KRbCrH5 (space group Pmmm) by r2SCAN (remark: not the ground state) → largest normal-mode wavenumber at the simulation cell's Brillouin-zone center 1535 cm⁻¹, largest local magnetic moment (spin contribution) 2.342 μB, formation energy referenced to the P4/mmm phases of Rb2CrH5 and K2CrH5 -0.050 meV/atom